low-density a-InGaZnO4 (ρ = 5.53 g/cm³), O atom (bonded to 2 Ga and 2 Zn at 1.87 to 2.26 Å), pristine, quenched model 5 by r2SCAN with semicore states (remark: such values missed their lab check; a learned potential made the glass) => C_Q (e²qQ/h) of ¹⁷O -3.61 MHz